First-principles data

At the r²SCAN level, an O atom (neighbours Zn at 1.88 Å (which has 4 O), Zn at 1.99 Å (5 O), Zn at 2.03 Å (5 O), Zn at 2.13 Å (5 O)) in amorphous ternary oxide containing indium and zinc in a mole ratio of 1 to 5 (quenched sample no. 4, free of defects) (remark: not checked against measurements; a learned potential made the glass) shows an initial-state ΔBE(O 1s) vs. the O mean in the defect-free film of -0.49 eV.
According to r²SCAN+rVV10, the band of the Si-O stretch of OH bonded to Si (mixed with the bend of OH bonded to Si; motion of the slab's own bonds; 8 modes per cell) at the reacting site after the step O-SiMe3* + AlCl3 → O-AlCl2* + SiMe3Cl (earlier: SiMe3(NMe2) binds at O-H and loses NMe2 as HNMe2) on α-cristobalite SiO₂(101) slab bearing 4.9 single silanols (≡Si-OH) per square nanometer of surface (cell covering 1.6 square nanometres) (remark: not checked against measurements; the product may have lower forms) has an infrared band strength per cell for out-of-plane polarisation of 560 km/mol.